Computed values

HSE06 ΔSCF on r2SCAN+rVV10 geometries gives a C atom (in a molecule with no bond to the surface; bonded to 3 H and C; one of 3 alike) of intact adsorbed B(OEt)3 on α-cristobalite SiO2(101) slab with single (Q3) silanols at a coverage of 4.9 nm⁻² (areal coverage of 0.61 per square nanometer) (remark: its lab check passed, but had no case like this) a C 1s binding energy (referenced to the vacuum level of the adsorbate-free surface, calibrated to one measured line) of 290.73 eV.
HSE06 ΔSCF on r2SCAN+rVV10 geometries gives a C atom (in C11H10Co2O5; bonded to O and Co; one of 4 alike) of the adsorbed product of the step CCTBA → CO* + C11H10Co2O5* (CCTBA dissociates at its Co-C bond) on bare monoclinic HfO2(-111) (coverage 0.76 per nm²) (remark: its lab check passed, but had no case like this; the product may have lower forms; less sure, as electrons probably drifted into a level that the hole pulls down) a C 1s binding energy (referenced to the vacuum level of the adsorbate-free surface, calibrated to one measured line) of 292.95 eV.